{"compound": "tetragonal V2LaSi2C", "space_group": "P4/mmm", "method": "DFT-r2SCAN", "ρλ figure of merit for c-axis transport [10⁻¹⁶ Ω m²]": 35.77}